Computed values

The etch step (*Si)SiF3 + HF(g) + H2O(g) → *SiH + H2O(g) + SiF4(g) (HF breaking the last Si-Si back bond, with H2O as the proton's relay; once the site has reacted with 2 HF) on hydrogen-passivated Si0.5Ge0.5(100)-2×1 surface with a single H bonded to every dimer atom (Si site with initial bond lengths Si–F 1.58, 1.59, 1.59 Å and Si–Si 2.33 Å, 2.33 Å bond cleaved, 1.22 nm² cell) was studied in r²SCAN+rVV10 (remark: its k-points omit Γ, so the gap may be too wide; one random arrangement of the alloy), where its vacuum-aligned HOMO level of the starting slab equals -5.35 eV and its LUMO level of the slab before the etch step (E_vac = 0) equals -3.55 eV. Within HSE06 on r²SCAN geometries, an In atom (bonded to 5 O; to 6 O without the defect; 2.33 Å from the defect) at an O vacancy holding two H (charge +2; as one H on metal and a hydroxyl; the missing O was bonded to 2 In and 1 Ga; nearest metals Ga at 1.7 Å, In at 2.0 Å, In at 2.3 Å, In at 3.6 Å and Zn at 4.6 Å) in amorphous InGaZnO4 of low density (4.75 g/cm³) (remark: such values missed their lab check, which had only other elements; a learned potential made the glass) is found to have a QCC C_Q for In-115 of 283 MHz.